{"compound": "short-circuited Mo(110)/Hf0.5Zr0.5O2(001)/Mo(110) capacitor with a polar Pca2_1 film", "system": "8 cation planes thick, ordered alloy, bcc Mo strained to fit the film, abrupt single-domain model, polarization counted from cubic fluorite, with 1/6 O removed for each outermost cation at its top interface, at the top electrode", "method": "PBEsol on r²SCAN+rVV10 geometries", "remark": "the same calculation in r2SCAN+rVV10 missed its lab check; includes any change in the interface's bonding", "change in the electron barrier on polarization switching (pointing away from the electrode minus toward it) [eV]": 0.17}
{"compound": "orthorhombic (Pca2_1) ZrO2(001) ferroelectric capacitor with B-terminated ZrB2(0001) electrodes at zero bias", "system": "monodomain ferroelectric 8 cation layers thick, AlB2-phase ZrB2 strained to be commensurate with it, sharp interfaces, zero of polarization at cubic fluorite", "method": "PBEsol on r²SCAN+rVV10 geometries", "remark": "the same calculation in r2SCAN+rVV10 missed its lab check; includes any change in the interface's bonding", "change in the electron barrier on polarization switching (pointing away from the electrode minus toward it) [eV]": -0.12}